Simulation summary

| formula | system | functional | remark | result |
|---|---|---|---|---|
| clean 2×1-reconstructed Si(001) surface | gain peak (mostly the symmetric B-H stretch of BH2 bonded to Si) in the infrared difference spectrum (after less before, reacting groups only, field normal to the surface, 20 cm-1 line width) of the step BH3(g) → BH2* + H* (at the two atoms of one dimer (bare Si and bare Si)), 2.4 nm² per periodic cell | r2SCAN+rVV10 | the product may have lower forms | harmonic wavenumber 2561 cm-1 |
| otherwise clean AlN(10-10) surface | reaction Cl* + H* → HCl(g) (recombinative desorption) at two bonded surface atoms (Al-Cl and N-H), in-plane supercell area 1.23 nm² | r2SCAN+rVV10 | - | zero-point correction to the reaction energy (to the separated products) -0.16 eV |
| pseudomorphic Ti on clean Ta-terminated θ-TaN(0001) | - | rev-vdW-DF2 | the same calculation in r2SCAN+rVV10 missed its lab check on wetting | energy per atom to add monolayer 1 from the unstrained bulk metal (negative if it wets) -0.35 eV; energy per atom to add monolayer 2 from the unstrained bulk metal 0.01 eV; energy per atom to add monolayer 3 from the unstrained bulk metal 0.06 eV; change in surface energy from the first monolayer, against the bulk metal -0.76 J/m²; binding energy per atom of the first monolayer against free atoms (positive if bound) 5.74 eV |
| clean (110) surface of InP | reaction SiH4(g) → SiH3* + H* (dissociative adsorption; SiH3 goes to the P atom and H to the In atom) at two top atoms that surface each other across a trough (bare In and bare P), A_cell = 1.47 nm² | transition-state theory on r2SCAN+rVV10 | this method missed its lab check on barriers | log10 of the rate of crossing the barrier in s⁻¹ (from the gas at 1 Torr, per free site, 400 °C) 1.5; log10 of the rate of crossing the barrier in s⁻¹ (from the gas at 1 Torr, per free site, 550 °C) 1.7; log10 of the rate of crossing the barrier in s⁻¹ (from the gas at 1 Torr, per free site, 700 °C) 1.8; log10 of the rate constant of crossing the barrier in s⁻¹ (from the adsorbed state, 400 °C) 8.0; log10 of the rate constant of crossing the barrier in s⁻¹ (from the adsorbed state, 550 °C) 8.5; log10 of the rate constant of crossing the barrier in s⁻¹ (from the adsorbed state, 700 °C) 8.8 |